crystal	space group	system	theory	remark	result
monoclinic HfO2	P21/c	complex formed by a fluorine-for-oxygen substitution and a niobium-for-hafnium substitution, in its lowest form at each charge	hybrid DFT (HSE06)	the supercell may bias an open shell's anisotropy; not checked against measurements	P_min (q = 0), lowest principal value of the elastic dipole tensor Pij (P > 0 for expansion) -0.6 eV; P2 (q = 0), elastic dipole tensor eigenvalue with P1 ≤ P2 ≤ P3 (positive for expansion) 1.6 eV; elastic dipole tensor, max. principal value (q = 0, > 0 for expansion) 4.4 eV
α-quartz SiO2	P3221	complex formed by a phosphorus-for-silicon substitution and a tin-for-silicon substitution, charge 0, spin 1/2, about C1 symmetry, nucleus: P with 4 O at 1.49 to 1.55 Å, part of the defect, 3.19 Å from the atom with the most spin	r2SCAN on HSE06 geometries	the isotropic part lacks core polarization	A_iso(³¹P) 2.27 MHz; dipolar ³¹P hyperfine coupling T (A∥ = A_iso + 2T) 3.29 MHz
gaseous LaH(OiPr)2	-	name: hydridodiisopropoxolanthanum	binary-encounter-Bethe (BEB) theory on Hartree-Fock orbitals with an ωB97M-V threshold	not checked against measurements	total ionization cross section at an incident electron energy of 10 eV 0.570 Å²; total ionization cross section at an incident electron energy of 12 eV 1.47 Å²; total ionization cross section at an incident electron energy of 15 eV 3.69 Å²; total ionization cross section at an incident electron energy of 20 eV 8.88 Å²; total ionization cross section at an incident electron energy of 30 eV 16.4 Å²; total ionization cross section at an incident electron energy of 50 eV 23.1 Å²
an O vacancy in amorphous In-Ti oxide (In:Ti = 5:1)	-	mean over sites	DD-PBE0 + transition-state theory with r2SCAN prefactors	a learned potential made the glass; not checked against measurements	common logarithm of the vacancy jump frequency in s⁻¹ over the lowest barrier, charge state +2, at 100 °C 5.5; common logarithm of the vacancy jump frequency in s⁻¹ over the lowest barrier, charge state +2, at 250 °C 7.6
reaction Ru(cymene)(tmm)* → Ru(cyclo[C(C(CH3)2)CHCHC(CH3)CHCH])(tmm)* + H* on Ru(0001) precovered with 3.8 NH per nm²	-	1.59 nm² cell, cymene: p-cymene, tmm: trimethylenemethane	harmonic transition-state theory on RPBE//rev-vdW-DF2	any barrier to entering the layer is left out; may be too fast, as any rise to the separated fragments isn't counted	log10 of the reactive sticking coefficient at 300 °C, neglecting site blocking by the layer -26.4
antipolar orthorhombic (Pbca) HfO2 with S on 1.56% of the anion sites	-	stress-free, Hf32O63S cell	HSE06 on r2SCAN+rVV10 geometries	not checked against measurements	computed bandgap energy (counting any defect levels) 4.89 eV
α-Ge	-	substitutional cobalt impurity, at the measured lattice, charge -1, spin 1, about C3v symmetry, nucleus: Ge with 4 Ge at 2.45 to 2.46 Å, 6.14 Å from the atom with the most spin, mean of 3 alike	r2SCAN on HSE06 geometries	sensitive to the k-mesh; the isotropic part lacks core polarization	isotropic ⁷³Ge hyperfine constant -3.18 MHz; ⁷³Ge axial hyperfine parameter b (defined by A∥ = a + 2b) 0.16 MHz
Si(111) with a single hydrogen atom chemisorbed on each first-layer silicon atom	-	etch step (*Si)GeH2Cl + H(g) → *Si• + GeH3Cl(g) (H• breaking the last Ge-Si back bond, from the Ge side), 1.15 nm² cell	HSE06-D3(BJ)//r2SCAN+rVV10	not checked against measurements	ΔE (separated reactants → separated products) -0.56 eV; reaction energy from separated reactants to adsorbed products -0.93 eV; E_des of the gaseous product 0.37 eV
4H-SiC	-	complex formed by a carbon antisite on the silicon site and a vacancy on the silicon sublattice, on the hexagonal site of Si and the hexagonal site of Si, net spin 1 μB at charge +1 and 0 μB at charge 0	HISS + one-dimensional multiphonon theory with HSE06 coupling	the same atoms are lower as another defect; may be a broken-symmetry spin state; the spin is unsure; the carrier changes its orbital on the way; from an extrapolated curve; other routes probably dominate; such values missed their lab check badly, and real capture can be far faster	electron-capture cross section of the +1 charge state at room temperature, direct multiphonon process 2.5e-17 cm²
oxidation of the Si–Si bond in the silicon cluster model Si(SiH3)(OH)2-SiH3 by HO2⁻ in aqueous solution	-	4 further explicit waters, etchant at 1 mol/L, multistep oxidation	ωB97M-V/C-PCM//B3LYP-D4	this method missed its lab check	complexation free energy at 25 °C (reactant complex minus separated reactants) -22.2 kJ mol⁻¹; activation free energy from the separated reactants to the first transition state (Si–O bond formation) at 25 °C 6.4 kJ mol⁻¹; free energy of the adduct intermediate relative to the isolated reactants at 25 °C -8.4 kJ mol⁻¹; Gibbs free energy of TS2 (Si–O formation, Si–Si and O–O cleavage, H transfer) relative to the separated reactants at 25 °C 4.9 kJ mol⁻¹; Gibbs free energy of the product complex relative to the separated reactants at 25 °C -570.9 kJ mol⁻¹
bare a-Al2O3	-	etch step (*Br)(*O)(*OH)2AlBr2 → the surface without it + AlBr3(g) (AlBr3 leaving; once the site has reacted with 3 HBr), at the Al that starts bonded to O at 1.86, O at 1.92, O at 1.96, Br at 2.42, Br at 2.60 and Br at 2.65 Å, whose 1.92 Å bond breaks, whose 1.86 Å bond breaks, whose 1.96 Å bond breaks, 1.11 nm² cell	r2SCAN+rVV10	one patch of a glass that a learned potential made	computed pre-reaction bandgap of the thin slab with surface states 3.31 eV; computed band gap Eg of the thin slab after reaction (surface states included, any gas-phase product removed) 4.24 eV
Si diffusion along the Σ7 (321)[-111] symmetric tilt grain boundary in bcc Mo	-	-	DFT (PBEsol)	the same calculation in r2SCAN missed its lab check	relative energy of substitutional Si, referenced to the most stable Si state there 0.00 eV; relative energy of the substitutional Si–vacancy pair on Mo sites, referenced to the most stable Si state there 1.29 eV; interstitial or interstitialcy Si defect energy, with the most stable Si state there as zero 0.91 eV
a shorted capacitor of polar (Pca21) ZrO2 (001) between B-ended TiB2(0001) electrodes	-	8 cation planes thick, AlB2-type TiB2 strained to fit the film, abrupt single-domain model, polarization counted from cubic fluorite, planes counted from the interface that the polarization points away from	r2SCAN+rVV10	not checked against measurements	mean Bader charge per cation in cation plane 7 2.68 e; mean Bader charge per cation in cation plane 8 2.48 e
the aqueous cleavage of the Si-Ge bond of SiH(GeH3)2-GeH3 (a cluster model of SiGe) by water (helped by H3PO4)	-	3 further explicit waters, etchant at 1 mol/L, direct path with no adduct	ωB97M-V/SMD//B3LYP-D4	this method missed its lab check; the change with temperature is unreliable; ωB97M-V's barriers for Ge and SiGe are far above those from measured etch rates	free energy of activation ΔG_act (80 °C, max. rise from reactants or any prior minimum) 143.4 kJ mol⁻¹; lg(k/s⁻¹) per bond from Eyring theory at 80 °C and c(etchant) = 1 mol/L -8.3; free energy of activation ΔG_act (160 °C, max. rise from reactants or any prior minimum) 159.1 kJ mol⁻¹; lg(k/s⁻¹) per bond from Eyring theory at 160 °C and c(etchant) = 1 mol/L -6.2
amorphous Ga-Zn mixed oxide with a molar Ga-to-Zn ratio of 2:1	-	O atom (neighbours Zn at 1.83 Å (which has 3 O), Zn at 1.87 Å (4 O), Zn at 1.89 Å (4 O)), defect-free, quenched sample 6	HSE06 ΔSCF on r2SCAN geometries	not checked against measurements; a learned potential made the glass	O 1s binding energy relative to the average for oxygen in the defect-free film -1.14 eV
SiH3NMe2 adsorbate on the bare Nb(110) surface	-	coverage 0.81 per nm², intact	r2SCAN+rVV10	at best metastable, as a reacted form is lower in r2SCAN+rVV10	minimum Si-Nb distance between adsorbate Si and surface Nb 2.64 Å; minimum N-Nb distance between adsorbate N and surface Nb 2.30 Å; minimum H-Nb distance between adsorbate H and surface Nb 1.91 Å; largest Si-H bond length change, adsorbed minus free molecule 0.211 Å; largest Si-N bond length change, adsorbed minus free molecule 0.139 Å; largest C-N bond length change, adsorbed minus free molecule 0.027 Å
wurtzite GaN	P63mc	Ge on Ga's site next to interstitial N, net spin 1 μB at charge +1 and 0 μB at charge 0	HISS	from an extrapolated curve; such barriers missed their lab check, and real ones can be far lower	classical thermal barrier for hole capture from the 1D configuration-coordinate model, starting charge state 0 0.49 eV
monoclinic (P21/c) Hf0.5Zr0.5O2 with Sr on 3.12% of the cation sites and compensating vacancies on 1.56% of the O sites	-	clamped to the polar phase's (111) plane at 0% biaxial strain, in its own lowest orientation, one quasi-random Zr16Hf15SrO63 cell	DFT (PBEsol)	not checked against measurements; the monoclinic phase is strongly distorted	total energy relative to the ferroelectric orthorhombic (Pca2_1) film 42.6 meV per formula unit
GaSb	F-43m	in biaxial tension in (111), equal strains in the plane, free along its normal	DFT (r2SCAN)	-	perpendicular strain ε⊥ at an in-plane biaxial strain of 24% -8.5 %; perpendicular strain ε⊥ at an in-plane biaxial strain of 26% -9.1 %
bare Ir(111) slab	-	C atom (bonded to N and 3 C) of intact adsorbed tBuNH2, coverage 0.98 per nm²	r2SCAN+rVV10	-	carbon–nitrogen bond length 1.51 Å; length of the shortest carbon–carbon bond 1.52 Å; longest C–C bond length 1.53 Å; height h above the top non-H atom of the adsorbate-free slab 3.4 Å
the gas-phase protolysis SiH2Cl2 + CH3CH2OH → SiH2ClOCH2CH3 + HCl	-	-	ωB97X-D3(BJ)	-	Si–O internuclear separation for the new bond in the first-listed product 1.63 Å; Mayer bond index for the Si-O bond formed in the first product 1.20; partial atomic charge (Hirshfeld) on Si in product 1 0.40 e; length of the newly formed H–Cl bond in the second product 1.28 Å; Mayer bond order (MBO) of the newly formed H–Cl bond in the second product 0.99
cubic Y2O3	Ia-3	Cu on Y's site, on the Y site with 6 O neighbours at a mean 2.28 Å, net spin 1 μB at charge -1 and 0 μB at charge -2	HISS + one-dimensional multiphonon theory with HSE06 coupling	it has rearranged away from the named sites; depends on where the coupling is taken; such values missed their lab check badly, and real capture can be far faster	electron-capture cross section of the -1 charge state at room temperature, direct multiphonon process 3.4e-17 cm²
(Be, Ge)-codoped w-GaN with Be on 16.7% and Ge on 16.7% of cation sites	-	stress-free, one quasi-random Ga32Be8Ge8N48 cell, uniform polarization reversal through the layered hexagonal structure	HSE06 on r2SCAN+rVV10 geometries	not checked against measurements	polarisation switching barrier 466.8 meV per formula unit
[RuO2(C2O4)(H2O)] species in an aqueous medium	-	trigonal bipyramidal, triplet, ligand bound by 2 carboxyl O; ligand, in any protonation state: oxalate	ωB97M-V/SMD//B3LYP-D4 with no outer waters	-	IAO partial charge of Ru 1.77 e; oxalate group charge from IAO analysis -1.12 e; average IAO charge per oxo ligand -0.45 e; sum of IAO atomic charges over the coordinated water molecule 0.24 e; IAO partial charge of the most positively charged hydrogen atom 0.459 e; Nα − Nβ on Ru 0.85